When HfSn2S2Se4 [#12] is calculated with PET-OMat-S+D3(BJ) (machine-learned potential), the polycrystalline shear modulus in the Voigt-Reuss-Hill approximation is 19.69 GPa, the E_Hill is 49.84 GPa and the Poisson's ratio (Voigt–Reuss–Hill average) is 0.266.
We ran r²SCAN on RhCo2Ni9 [#123] and found that its near-Fermi-level density of states (DOS, window half-width ≈ 0.4 eV) is 1.078 states/eV per atom, its spin polarisation in the vicinity of the Fermi level is -70.68 % and its highest spin moment of any atom is 2.051 μ_B.
When TiCoNi2Al2 (010) [#65] (6.2 Å slab) is calculated with vdW-DF2, the near-Fermi-level density of states (DOS, window half-width ≈ 0.2 eV) is 0.632 states/eV per atom.
We ran r²SCAN-L on the Sc_Lu defect in LuIr3B2 [#191] (1 in every 6 substituted) (remark: doubtful: it includes the strain energy of another functional's geometry) and found that its ΔE_sub is 0.31 eV.
When the (110) surface of Co4ZnGa3 [P4/mmm] (6.0 Å film) is calculated with PBEsol, the work function is 4.91 eV.
We ran PBEsol on Al3BP3As [#25] and found that its calculated largest eigenvalue gap in the neighborhood of the Fermi level is 0.516 eV and its calculated energy of the lowest unoccupied state relative to the highest occupied state is 0.516 eV.
We ran r²SCAN on Au3Cu [#221] and found that its Fermi-surface average of vF is 9.529 10⁵ m/s.
When V4InC2As (11-20) [#187] (7.6 Å slab) is calculated with BEEF-vdW (remark: doubtful: it includes the strain energy of another functional's geometry), the surface energy is 2.22 J/m^2.
We ran BEEF-vdW on the Pb_Sb defect in CdSb2 [#164] (1 in every 18 substituted) and found that its near-Fermi-level density of states (DOS, window half-width ≈ 0.4 eV) is 0.439 states/eV per atom.
We ran HSE06 on Y substituting for Ti in δ′-Ti2N [I41/amd] (1 in 20) and found that its near-Fermi-level density of states (DOS, window half-width ≈ 0.4 eV) is 0.317 states/eV per atom.
We ran r²SCAN on V6Mo (100) [#12] (17.8 Å slab) and found that its surface energy is 3.04 J/m^2.
When the (10-10) surface of ZrNiAl [P-62m] (17.8 Å film) is calculated with r²SCAN, the work function is 3.69 eV.
When the P_Si defect in La4SiAs2Se [#10] (1 in every 4 substituted) is calculated with PBEsol, the ΔE_sub is -2.19 eV.
When a neutral Ga vacancy (4-fold site) in ZnGa5O8 [I-4m2] (28-atom cell, from the pure elements) is calculated with PBEsol (remark: doubtful: it relaxed to a cell whose proportions differ from the given one's by over 8%), the E_form is 1.81 eV.
When BaNbRhAs2 [#119] is calculated with r²SCAN+SOC (remark: doubtful: it includes the strain energy of another functional's geometry), the ΔHf is -0.94 eV per atom.
We ran SevenNet-l3i5 (machine-learned potential) on FeCo4 (0001) [#166] (8.0 Å slab) and found that its surface energy is 2.54 J/m^2.
We ran r²SCAN+rVV10 on LaRhPdIn2 [#129] and found that its ΔHf is -0.70 eV per atom.
We ran SevenNet-0 (machine-learned potential) on Al2SeSTe [#9] and found that its bulk modulus B is 20 GPa.
We ran PET-OMAD-S (machine-learned potential) on Ba12Al2Zn [#87] and found that its polycrystalline shear modulus in the Voigt-Reuss-Hill approximation is 7.21 GPa, its E_Hill is 17.23 GPa, its second-order elastic constant C11 is 14.69 GPa, its second-order elastic constant C12 is 6.41 GPa, its second-order elastic constant C13 is 4.73 GPa and its second-order elastic constant C33 is 25.42 GPa.
When Co3NiCu2 (11-20) [#187] (3.7 Å slab) is calculated with HISS (remark: doubtful: the run may have ended in a false, metastable or unconverged electronic or spin state), the work function is 4.08 eV.
We ran r²SCAN on Cu substituting for Co in CoAg2Al2 [R3m] (1 in 7) and found that its a-axis length is 2.835 Å, its c-axis length is 32.81 Å, its average bond length at the dopant site (12 nearest neighbors) is 2.766 Å and its change in average atomic volume is 0.466 %.
We ran PBEsol on a (0001)-cut slab of La (lanthanum metal) (≈15 Å thick, La → Ce substitution at the outermost La sites) and found that its spin polarisation in the vicinity of the Fermi level is 34.85 % and its highest spin moment of any atom is 0.772 μ_B.
When Ag3PSe4 [Pmn21] is calculated with DD-PBE0, the calculated largest eigenvalue gap in the neighborhood of the Fermi level is 1.222 eV and the calculated energy of the lowest unoccupied state relative to the highest occupied state is 1.222 eV.
When the (101) surface of La3Ta2N6 [I4/mmm] (4.0 Å film) is calculated with HSE06, the near-Fermi-level density of states (DOS, window half-width ≈ 0.2 eV) is 0.440 states/eV per atom.